Pt-covered Ru(0001) held at 260 °C under 10000 Pa by RPBE → minimum exchange energy with the second layer 0.93 eV, E$_{act}$ for O + H 0.73 eV, forward activation energy of the OH + H step 0.31 eV